| crystal | symmetry | theory | volume [A^3/atom] |
|---|---|---|---|
| cubic HfZr2N4 | Fd-3m | r2SCAN | 13.5 |